non-crystalline InGaZnO4, O atom (bonded to 1 In, 2 Ga and 1 Zn; 3.86 Å from the defect) at an O vacancy (charge +2; the missing O was bonded to 1 In, 1 Ga and 1 Zn; nearest metals Ga at 2.1 Å, Zn at 2.1 Å, In at 2.5 Å, Ga at 3.0 Å and Zn at 3.4 Å) | r2SCAN (remark: not checked against measurements; a learned potential made the glass; without the cell's charged background, about 0.2 eV higher per unit of positive charge; with the core hole its sign may differ) | initial-state O 1s binding-energy shift (relative to its element's mean in the defect-free film) 0.10 eV | initial-state O 1s binding-energy shift (relative to the same atom without the defect) 0.20 eV